Simulation summary

Calculations on the step from cyclo[CCCCHCH(O)CH]* and O* (initial state) to cyclo[CCCCCH(O)CH]* and OH* (final state) on the Mo(110) facet with optB88-vdW//rev-vdW-DF2 (remark: the same calculation in rev-vdW-DF2 missed its lab check) yield an activation energy Ea (reference: reactants adsorbed separately) of 1.81 eV. With r²SCAN+rVV10//rev-vdW-DF2, we obtain for HI* + Cl* → HCl* + I* on Ru(0001) (7.9 Cl/nm² precoverage) (cell cross-section 1.02 nm^2) (remark: the same calculation in rev-vdW-DF2 missed its lab check on clean surfaces' barriers; an adsorbed state may be short-lived; the barrier may be too high, as the path starts above the reactants' lowest state) an activation energy Ea (reference: reactants adsorbed separately) of 0.84 eV.